We ran r2SCAN on L12 Mn3Ge (#221) (uniaxial strain ε = +1.2% along [001]) and found that its theoretical density is 7.247 g/cm^3, its mean nearest-neighbour (NN) spacing is 2.666 angstrom, its shortest Mn nearest-neighbour distance is 2.666 angstrom, its first-shell Mn bond distance (max.) is 2.687 angstrom and its average Poisson strain is -0.356 %. When triclinic Sn3STe2Se3 (#1) is calculated with rVV10, the theoretical density is 5.734 g/cm^3, the mean nearest-neighbour (NN) spacing is 2.772 angstrom, the a-axis length is 6.973 angstrom, the unit-cell parameter b is 7.009 angstrom, the cell parameter along the c axis is 7.211 angstrom and the average bond length from Se to its 3 closest atoms is 2.813 angstrom. We ran HSE06 on orthorhombic ordered In0.25Al0.25Ga0.5P (#38) and found that its theoretical density is 3.875 g/cm^3, its mean nearest-neighbour (NN) spacing is 2.388 angstrom, its a-axis length is 3.940 angstrom, its unit-cell parameter b is 7.882 angstrom, its cell parameter along the c axis is 11.18 angstrom and its P-site bond length averaged over the 4 nearest neighbours is 2.417 angstrom. We ran r2SCAN on cubic platinum pernitride (#205) (uniaxial strain ε = -0.75% along [001]) and found that its theoretical density is 13.31 g/cm^3, its mean nearest-neighbour (NN) spacing is 1.634 angstrom, its shortest N nearest-neighbour distance is 1.417 angstrom, its first-shell N bond distance (max.) is 1.417 angstrom and its average Poisson strain is 0.087 %.